Simulation summary

Q: What does r2SCAN+rVV10 on rescaled rev-vdW-DF2 geometries give for the N adatom on Ta(110) (most favorable site, 1.6 N atoms nm⁻²) (remark: the same calculation in rev-vdW-DF2 missed its lab check on pure metals)?
A: The E$_{ads}$(N) vs. NH$_{3}$(g) − 3/2 H$_{2}$(g) (exothermic if < 0) is -2.33 eV.

Q: What does r2SCAN+rVV10 give for the etch step *Pt + *Cl → PtCl(g) (the Pt is an adatom, and takes Cl from the terrace) on (111) surface of platinum carrying 0.9 Cl per nm² on the terrace (surface unit cell of 1.07 nm²) (remark: not checked against measurements; its electronic state is in doubt; the open-shell product is less sure; the saddle may be that of another motion)?
A: The overall activation energy with desorption included, taken as the largest climb from any state to a later one is 4.53 eV.

Task: estimate the r2SCAN+rVV10 result for a free-standing Hf$_{0.5}$Zr$_{0.5}$O$_{2}$ slab (parent phase: tetragonal P42/nmc, orientation: (101), cation layers: 5) (top and bottom each with 1 replacement(s) of one O by 2 F per 45 Å² cell, alternating atomic layers of Hf and Zr, (hkl) in the 3.6 × 3.6 × 5.2 Å setting) (remark: not checked against measurements).
Answer: effective CN in cation plane 1, counted from the surface of higher vacuum energy 5.7, effective CN in cation plane 2, counted from the surface of higher vacuum energy 6.7, effective CN in cation plane 3, counted from the surface of higher vacuum energy 6.7, effective CN in cation plane 4, counted from the surface of higher vacuum energy 6.7 and effective CN in cation plane 5, counted from the surface of higher vacuum energy 5.8

Task: estimate the G₀W₀@r2SCAN + r2SCAN relaxation energies result for the point defect W$_\text{B}$ in cubic BP (remark: spin-orbit coupling matters here, and is left out; less sure for a partly filled d or f shell; not converged with the cell's size; not checked against measurements).
Answer: (0/−) level relative to the valence band maximum 1.69 eV

Task: estimate the ωB97X-D3(BJ) result for gaseous Rh(C2H4)2Cp.
Answer: dipole moment μ 0.59 D

Q: What does r2SCAN-D4/SMD//B3LYP-D4 give for the wet-etch step in which aqueous HF$_{2}$⁻ breaks the Ge-Sn bond of the GeSn cluster model Ge(OH)$_{3}$-SnH$_{3}$ (plus 3 explicit H2O, etchant conc. 1 M, proceeding associatively) (remark: this method missed its lab check; the change with temperature is unreliable)?
A: The per-bond log10 TST rate (rate in s⁻¹) for 1 M etchant at T = 80 °C is -2.9.

Task: estimate the r2SCAN-D4//ωB97X-D3(BJ) result for the gas-phase ion-pair formation e⁻ + AlBr3(thf) → AlBr3⁻ + THF⁺ + e⁻ (thf: tetrahydrofuran) (remark: not checked against measurements).
Answer: 0 K thermochemical threshold energy 8.80 eV

Q: What does r2SCAN-D4/SMD//B3LYP-D4 with no outer waters give for the reaction [Pb(H$_{2}$O)$_{6}$]²⁺ + C$_{6}$H$_{5}$N$_{3}$ ⇌ [Pb(C$_{6}$H$_{5}$N$_{3}$)(H$_{2}$O)$_{4}$]²⁺ + 2 H$_{2}$O in aqueous solution (ligand, in any protonation state: benzotriazole) (remark: the same calculation in ωB97M-V/SMD missed its lab check; the method's mean absolute error on like measurements is 8.8 log units)?
A: The binding constant expressed as log10 K at 25 °C is -1.8.

Q: What does CCSD(T)//ωB97X-D3(BJ) give for the gas-phase ion-pair formation e⁻ + Sn(iPr) → Sn⁻ + iPr⁺ + e⁻ (remark: not checked against measurements)?
A: The 0 K thermochemical threshold energy is 8.06 eV.

Task: estimate the rev-vdW-DF2 result for the atomic H adsorbate on the Si-terminated NiSi$_{2}$ (111) facet (most favorable site, 2.0 H atoms nm⁻²).
Answer: H height above the topmost atoms of the clean surface 1.52 Å, minimum H–Si interatomic distance 1.51 Å and atoms-in-molecules (AIM) charge of hydrogen -0.57 e

Q: What does r2SCAN-D4/SMD//B3LYP-D4 give for splitting of Si(OSiH$_{3}$)$_{2}$(CH$_{3}$)–OSiH$_{3}$ (a cluster mimicking low-k organosilica) at the Si–O bond by H$_{2}$F$_{3}$⁻ under aqueous conditions (plus 3 explicit H2O, etchant conc. 1 M, proceeding associatively) (remark: this method missed its lab check; the change with temperature is unreliable)?
A: The per-bond log10 TST rate (rate in s⁻¹) for 1 M etchant at T = 80 °C is 2.3.

Task: estimate the PBEsol ΔSCF on r2SCAN+rVV10 geometries result for a surface Ru atom (bonded to 9 Ru, and to N of the adsorbate; 1.2 Å below the adsorbate-free surface's top heavy atom) beside intact adsorbed NH3 on Ru(0001), with a quarter layer of O in hcp hollows (2×2) (coverage 0.99 per nm²).
Answer: Ru 3d5/2 BE (vs. E$_{F}$, one-point calibration to experiment) 279.77 eV and ΔE$_{B}$(Ru 3d5/2) relative to the substrate line -0.22 eV

Q: What does LDA give for perovskite SrTiO3 with 4 Ca for Sr in 8 formula units (one quasi-random cell, (001) film at +3% biaxial strain, space group Pm, pseudocubic axes a ≤ b) (remark: the same calculation in PBEsol on the r2SCAN+rVV10 structure missed its lab check; for one orientation of the dopants)?
A: The ε$_{∞}$,aa is 5.30, the bb component of the electronic dielectric tensor is 5.52 and the cc component of the high-frequency dielectric tensor ε$_{∞}$ is 5.85.

Task: estimate the LAK result for Y$_{2}$Rh$_{3}$Ge in R$\bar{3}$m (remark: not checked against measurements).
Answer: ballistic conductance per unit area across the (0001) plane 0.746 ×10¹⁵ S/m², ballistic conductance per unit area across the (10$\bar{1}$0) plane 0.439 ×10¹⁵ S/m², ballistic conductance per unit area across the (11$\bar{2}$0) plane 0.425 ×10¹⁵ S/m², ballistic conductance per unit area across the (10$\bar{1}$1) plane 0.495 ×10¹⁵ S/m² and orientation-averaged ballistic conductance per unit area 0.553 ×10¹⁵ S/m²

Task: estimate the optB88-vdW//rev-vdW-DF2 result for the reaction CHCC* → CCC* + H* on Ni/Si-terminated NiSi(111) (remark: not checked against measurements).
Answer: reaction energy for separately adsorbed reactants and products 0.62 eV

Task: estimate the PBEsol (partly with r2SCAN force constants) + T-matrix and Boltzmann transport result for Er on C's site in 4H-SiC (4H polytype, quasi-cubic (k) C site, charge +3, Er relaxed off the site, like an interstitial beside a vacancy, no free-carrier scattering, 1e20 defects/cm³) (remark: the same calculation in r2SCAN missed its lab check on dopants that give free carriers; from a small supercell, whose images affect the defect strongly; sensitive to a small gap between the defect's levels).
Answer: average mass-only phonon-defect scattering rate at 2 THz 4.0 ns⁻¹, average mass-only phonon-defect scattering rate at 3 THz 49 ns⁻¹, average mass-only phonon-defect scattering rate at 4 THz 610 ns⁻¹, average mass-only phonon-defect scattering rate at 6 THz 140 ns⁻¹, average mass-only phonon-defect scattering rate at 8 THz 61 ns⁻¹ and average mass-only phonon-defect scattering rate at 12 THz 86 ns⁻¹

Q: What does ωB97X-D3(BJ) give for gaseous HfMe(OMe)⁺ (doublet, cation of: methoxo(methyl)hafnium)?
A: The E$_{ZPE}$ is 2.069 eV.

Task: estimate the HISS result for missing O atom with N added, near the boundary of amorphous SiO$_{2}$ on amorphous InGaZnO$_{4}$ (depth in a-InGaZnO$_{4}$ = 1.2 Å, relative to interface 2) (remark: one site in one model; includes a wider rearrangement of the stack; a lower structure may be missing; not checked against measurements).
Answer: binding energy E$_{b}$ referenced to an isolated N atom, positive for a bound state, with the defect charge unchanged at +2 1.86 eV, N binding energy with E$_{F}$ at the valence band edge of a-InGaZnO$_{4}$ (free-atom reference, positive = bound) 2.19 eV and E$_{bind}$ of N (isolated-atom reference, positive = stable against loss of the atom), E$_{F}$ at mid-gap of amorphous InGaZnO$_{4}$ 1.86 eV

Task: estimate the scalar-relativistic r2SCAN result for a single gas-phase pair of neutral Al and Os atoms (lowest electronic state identified).
Answer: energy of the second-lowest electron configuration found relative to the lowest at r = 1.3 Å 0.12 eV, energy of the second-lowest electron configuration found relative to the lowest at r = 1.4 Å 0.04 eV, energy of the second-lowest electron configuration found relative to the lowest at r = 1.5 Å 0.05 eV, energy of the second-lowest electron configuration found relative to the lowest at r = 1.6 Å 0.03 eV, energy of the second-lowest electron configuration found relative to the lowest at r = 1.8 Å 0.23 eV and energy of the second-lowest electron configuration found relative to the lowest at r = 2 Å 0.28 eV

Task: estimate the ωB97M-V//ωB97X-D3(BJ) result for the gas-phase dissociation Mo(cod)(CO) → Mo(CO) + cod (cod: 1,5-cyclooctadiene) (remark: not checked against measurements).
Answer: D_0 2.68 eV

Q: What does TASK give for oxygen interstitial close to the amorphous HfO$_{2}$/amorphous In$_{3}$GaZn$_{2}$O$_{8}$ interface (at a depth of 2.8 Å in amorphous HfO$_{2}$ from interface 1, bonded to 3 Hf + 1 O for q = +2 and to 3 Hf for q = -2) (remark: one site in one model; a metastable level in HSE06; the glass itself may hold the carrier; the defect moves or rebonds away from this site; the same calculation in HSE06 missed its lab check)?
A: The Fermi level above the amorphous In$_{3}$GaZn$_{2}$O$_{8}$ VBM at which charge states 0 and -1 have equal formation energy is 0.41 eV.

Q: What does HSE06 give for the point defect Tc$_\text{i}$ in Si (energetically preferred configuration in each charge state)?
A: The diagonal component of the isotropic elastic dipole tensor, P$_{11}$ = P$_{22}$ = P$_{33}$ (charge state -1, E$_{F}$ at VBM, positive for lattice expansion) is -0.1 eV.

Q: What does ωB97M-V/SMD//B3LYP-D4 give for H$_{2}$O$_{2}$-mediated Zr–O bond scission in the ZrO$_{2}$ model cluster ZrF$_{3}$-OZr(OH)$_{3}$ in water without cleavage of the etchant's O–O bond (3 additional explicit H₂O, etchant at 1 mol L⁻¹, path starting with binding of the new group at the metal center) (remark: this method missed its lab check; the metal has fewer neighbors than in many solids, so may react far more easily than its film; the metal may hold too few waters; ωB97M-V's barriers on metals are below measured ones; forms with a further bridge, which can be much lower, were left out)?
A: The contribution of the gas-phase electronic energy to Δ‡G at T = 25 °C is 27.6 kJ mol⁻¹, the implicit-solvent correction to the activation free energy at 25 °C is 28.2 kJ mol⁻¹, the ZPE correction to the activation free energy at 25 °C is -5.5 kJ mol⁻¹, the thermal enthalpy component of the free energy barrier at 25 °C is 1.8 kJ mol⁻¹ and the entropic contribution (−TΔS‡) to the Gibbs free energy of activation at 25 °C is -6.0 kJ mol⁻¹.

Q: What does rev-vdW-DF2 give for a WS$_{2}$-on-WS$_{2}$-on-MoS$_{2}$ trilayer whose bottom, middle and top layers occupy AbA, CaC and AcA sites (stacking order: bottom → top, anions: uppercase, in-plane lattices: strained to match) (remark: not checked against measurements)?
A: The valence band maximum with respect to the top-surface vacuum level is -5.445 eV and the conduction band minimum relative to the top vacuum level is -4.338 eV.